DFT results

Iridium substituting for hafnium in m-HfO2 (charge 0, spin 1/2, about C1 symmetry, nucleus: Hf with 7 O at 2.04 to 2.22 Å, 3.18 Å from the atom with the most spin) was studied in PBEsol on HSE06 geometries (remark: hardly checked against measurements for such a metal; the isotropic part lacks core polarization), where its Hf-177 isotropic HFCC equals 22.4 MHz and its ¹⁷⁷Hf anisotropic hyperfine parameter b (A∥ = a + 2b) equals 1.31 MHz.